According to B3LYP-D4/C-PCM with 12 explicit outer waters, [Sn(C3H2O4)(OH)3(H2O)]- in aqueous media (octahedral, singlet, ligand bound by 2 carboxyl O; ligand, in any protonation state: malonate) has an average distance from tin to the coordinated carboxyl oxygen of 2.125 Å, a mean Sn–O(hydroxido) bond length of 2.037 Å, a d_avg(Sn–OH₂) of 2.182 Å, a number of solute–outer water hydrogen bonds with the solute as donor of 4 and a number of hydrogen bonds accepted from outer-sphere water molecules of 8.